First-principles data

Within G0W0@r2SCAN + r2SCAN+rVV10 relaxation energies, the point defect Ru<sub>Ga</sub> in cubic GaSb (remark: an unsure finite-size correction; spin-orbit coupling matters here, and is left out; less sure for a partly filled d or f shell; not converged with the cell's size; not checked against measurements) is found to have a trap level E<sub>t</sub> − E<sub>v</sub> (+/0) of 0.36 eV.